Within r²SCAN+D4, InGa3AlSb5 (Imm2) is found to have a formation energy from the elements of -0.21 eV/atom.

Within r²SCAN+SOC, Be3Mg3S5Te (P3m1) is found to have a formation energy from the elements of -1.22 eV/atom.

ZrPS (P4/nmm) was studied in r²SCAN, where its formation energy from the elements equals -1.42 eV/atom.

Within PBEsol, La5Ag (P4/mmm) is found to have a formation energy from the elements of -0.08 eV/atom.

SrAg2Se2 (P-3m1) was studied in r²SCAN, where its formation energy from the elements equals -1.03 eV/atom.

Ag2Hg2P2Se3S5 (P1) was studied in rMS-RPBEl (remark: doubtful: it includes the strain energy of another functional's geometry), where its formation energy from the elements equals -0.09 eV/atom.

NbRuRhPt (Pmmm) was studied in r²SCAN, where its formation energy from the elements equals -0.56 eV/atom.

BaSrBeAs2 (Cmc21) was studied in PBEsol, where its formation energy from the elements equals -0.88 eV/atom.

ZrV3CN3 (Amm2) was studied in TM, where its formation energy from the elements equals -1.07 eV/atom.

TiSnS2Se2 (Imm2) was studied in PBEsol, where its formation energy from the elements equals -0.76 eV/atom.

WSn2 (I4/mcm) was studied in LDA, where its formation energy from the elements equals 0.13 eV/atom.

Within r²SCAN, Ga7P5Sb2 (R3m) is found to have a formation energy from the elements of -0.37 eV/atom.